Simulation summary

SiH3CH3 on the mixed cobalt/silicon-terminated CoSi (100) surface
functional: RPBE//rev-vdW-DF2
remark: the same calculation in rev-vdW-DF2 missed its lab check on binding energies
Gibbs free energy change on adsorption (harmonic) at 200 °C and 10 Pa: 0.68 eV
Gibbs free energy change on adsorption (harmonic) at 300 °C and 10 Pa: 0.92 eV
Gibbs free energy change on adsorption (harmonic) at 400 °C and 10 Pa: 1.17 eV

pristine (110) facet of Mo, ordered monolayer of the phosphonic acid C12H11O3P (R-PO(OH)2 → RPO3H* + ½ H2, R = biphenyl-4-yl), molecular coverage 3.58 nm⁻², 1 per periodic cell
functional: optB88-vdW on rev-vdW-DF2 geometries
remark: not checked against measurements
per-molecule reaction energy ΔEr (from the uncoated surface and gaseous reactant, ΔEr < 0 favorable): -3.71 eV

C2F3⁻ formation by electron attachment to gas-phase C2F4 with loss of a neutral fluorine atom, parent molecule: tetrafluoroethylene
functional: B2GP-PLYP-D3(BJ)//ωB97X-D3(BJ)
remark: not checked against measurements
0 K thermochemical threshold energy: 3.05 eV

amorphous SiO2 surface carrying 4.1 × 10¹⁴ OH/cm², band of the O-H stretch of hydrogen-bonded OH bonded to Si (the 2nd highest in wavenumber of 3 such; one mode per cell) at the reacting site after the step O-H* + SiMe3(NMe2) → O-SiMe2(NMe2)* + CH4, in-plane cell area of 1.5 nm²
functional: r2SCAN+rVV10
remark: such values missed their lab check in r2SCAN+rVV10; one small patch, and a learned potential made the glass; noisy force constants; the product may have lower forms
harmonic frequency: 3347 cm^-1
harmonic freq. (deuterated, H → D): 2442 cm^-1